{"compound": "amorphous InGaZnO4 of low density (5.24 g/cm³)", "system": "Zn atom (bonded to 4 O; 3.61 Å from the defect) at an O vacancy (charge 0; the missing O was bonded to 2 Ga and 1 Zn; nearest metals Ga at 1.7 Å, Ga at 1.8 Å, Zn at 1.9 Å, Zn at 2.9 Å and Zn at 3.6 Å)", "method": "LAK on r²SCAN geometries", "remark": "such values missed their lab check; a learned potential made the glass; the sign means little, as η is near 1", "⁶⁷Zn NQCC (C_Q) [MHz]": 14.4}